Calculations on the reaction SiHCl3* → SiCl3* + H* on Si-terminated tetragonal MoSi2(112) precovered with 6.5 Br per nm² (1.24 nm² cell) with optB88-vdW//rev-vdW-DF2 (remark: the same calculation in rev-vdW-DF2 missed its lab check on clean surfaces' barriers; the layer has a lower arrangement that the search missed; the surface itself rearranges; counts from the reactant's rearranged layer; the top may be too high, as its layer is in a higher form than the reactant's; it binds differently on the clean surface) yield a ΔΔE_TS (covered − clean, each vs. gas phase) of 1.19 eV.